First-principles data

According to PET-MAD-S 1.6 (machine-learned potential), monoclinic NbMoGe2Si2 (space group Pm) has a ΔE_f of -0.32 eV/atom.

At the rev-vdW-DF2 level, orthorhombic TiNbSi4 (space group F222) (remark: doubtful: it includes the strain energy of another functional's geometry) shows a ΔE_f of -0.52 eV/atom.

According to vdW-DF-C09, BiVS2Se2 (space group Pm) (remark: doubtful: it includes the strain energy of another functional's geometry) has a ΔE_f of -0.56 eV/atom.

According to PET-OMat-S (machine-learned potential), tetragonal LaRhGe3 (space group I4mm) has a ΔE_f of -0.76 eV/atom.

At the LDA level, orthorhombic Al4B4P5N3 (space group Imm2) (remark: doubtful: it includes the strain energy of another functional's geometry) shows a ΔE_f of -0.44 eV/atom.

According to r²SCAN, trigonal BaSr2Sn3O9 (space group P-3m1) has a ΔE_f of -2.49 eV/atom.

According to PBE, MgGeTi2O6 (space group R3) has a ΔE_f of -2.56 eV/atom.

According to MACE-MPA-0 (machine-learned potential), monoclinic MgCdZn3O5 (space group Cm) has a ΔE_f of -1.71 eV/atom.

According to PET-OMat-S+D3(BJ) (machine-learned potential), tetragonal Zn5S4Te (space group I-4m2) has a ΔE_f of -0.74 eV/atom.

At the PBE level, Sr4Hf3ZrO12 (space group P4/m) shows a ΔE_f of -3.53 eV/atom.

According to r2SCAN+rVV10, orthorhombic Ti3GeO8 (space group Imm2) (remark: doubtful: it includes the strain energy of another functional's geometry) has a ΔE_f of -2.92 eV/atom.

According to PBEsol, rhombohedral CsRb3Au7Sn2 (space group R3m) has a ΔE_f of -0.30 eV/atom.